Computed values

Calculations on a neutral Zr monovacancy (V(Zr)) in Zr4Co7Ge6 [Im-3m] (34 atoms per supercell) with DFT (LDA) yield a density of electronic states g(E) within roughly 0.4 eV on either side of the Fermi level of 0.565 states/eV per atom.
Calculations on the (10-11) surface of LaYO3 [P6/mmm] (4.0 Å film) with hybrid DFT (HSE06) yield a surface formation energy of 0.64 J/m².